First-principles data

compound & case & theory & Si-Ge WBO (bond to leaving group) & IAO charge on the central Si atom [e] & IAO-derived partial atomic charge on the Ge being displaced [e] \\
\hline
first intermediate on the reaction path for Si–Ge cleavage by HF₂⁻(aq) in SiGe modeled as the Si(GeH₃)(OH)F-GeH₃ cluster & 3 further explicit waters, etchant at 1 mol/L, associative path; at this point: adduct & ωB97M-V/SMD//B3LYP-D4 & 0.89 & 1.25 & 0.13 \\